Computed values

Y2Ni2Pt5Al (P4/mbm, No. 127) by r2SCAN meta-GGA => magnetization 0.040 T, Fermi-level spin polarization -14 %
ScZr2Cu3 (Cmmm) by r2SCAN meta-GGA => magnetization 0.18 T, Fermi-level spin polarization 23 %
SrRhO3 (Cmcm, No. 63) by r2SCAN meta-GGA => magnetization 0.19 T, Fermi-level spin polarization -100 %
TiRhIrGa (F-43m, No. 216) by r2SCAN meta-GGA => magnetization 0.18 T, Fermi-level spin polarization 36 %
TlCrGeS3 (P21/m) by r2SCAN meta-GGA => magnetization 0.26 T
Ra2Am(BO3)2 (C2/m, No. 12) by r2SCAN meta-GGA => magnetization 0.48 T, Fermi-level spin polarization 97 %
K3AmF7 (Cm, No. 8) by r2SCAN meta-GGA => magnetization 0.28 T
Ag3CrCl8 (C222, No. 21) by r2SCAN+U+rVV10 => magnetization 0.071 T, Fermi-level spin polarization 53 %